Calculated properties

According to r2SCAN+SOC, the (100) surface of Zr2WSi2 [P4/mbm] (10.0 Å film) has a surface energy of 2.66 J m⁻².

At the HSE06 level, the (100) surface of cupric oxide [I4/m, tetragonal] (film thickness 10.3 Å) shows a computed band gap of 0.00 eV.

According to r²SCAN, the (010) surface of Ca2MnBiO6 [C2/m] (8.3 Å film) (remark: not the ground state) has a DOS within ~0.2 eV of EF of 0.132 states/eV per atom, a spin polarisation in the vicinity of the Fermi level of 100 % and a largest local spin magnetic moment μ_spin of 2.768 μB.

According to GGA-PBEsol, a neutral fluorine interstitial defect in BaLa2S4 [Cmcm, orthorhombic] (28-atom cell, chemical potentials of the pure elements) has a defect formation energy of -2.14 eV.

At the DD-PBE0+SOC level, S substituting for O (site 1 of 2) in ZnTa2O6 [P42/mnm] (4.17% S) shows a computed largest gap near EF of 3.751 eV and a computed electronic gap between occupied and empty levels of 3.751 eV. Experiment gives undoped ZnTa2O6 (Pbcn) a band gap of 4.36 eV.

At the r²SCAN level, a neutral Sb vacancy (site 3 of 3) in Co4AsSb3 [Pmm2] (32-atom cell, from the pure elements) (remark: doubtful: it includes the strain energy of another functional's geometry) shows a defect formation energy of 2.76 eV.

At the HISS level, the (10-10) surface of Mn3Cu4Ge2 [P-62m, hexagonal] (film thickness 12.0 Å) shows a DOS within ~0.2 eV of EF of 0.259 states/eV per atom, a spin polarisation in the vicinity of the Fermi level of -25.04 % and a largest local spin magnetic moment μ_spin of 4.396 μB.

According to SevenNet-0 (machine-learned potential), the (010) surface of MgHgZnTe3 [Cm, monoclinic] (film thickness 8.9 Å) has a surface energy of 0.19 J m⁻².

According to LDA, substitutional oxygen on the nitrogen site in LaVN2 [P3_1, trigonal] (1/18 substitution) (remark: doubtful: it includes the strain energy of another functional's geometry) has a ΔE_sub of -1.85 eV.

At the GGA-PBEsol level, RbNaCdO2 [C2/c, monoclinic] shows a CBM effective mass of 0.30 m_0.

According to GGA-PBEsol, the (11-20) surface of nickel(II) telluride [R3m, rhombohedral] (film thickness 10.3 Å) has a DOS within ~0.2 eV of EF of 0.563 states/eV per atom.

According to HSE06, the (010) surface of α-hafnium diantimonide (film thickness 18.7 Å) (remark: doubtful: it includes the strain energy of another functional's geometry) has a surface energy of 0.93 J m⁻².